DFT results

At the HSE level, Sr$_2$AsI (space group R-3m) shows a theoretical VBM–CBM gap of 2.18 eV.
At the r²SCAN level, BaPF (space group P222$_1$) shows a theoretical VBM–CBM gap of 0.82 eV.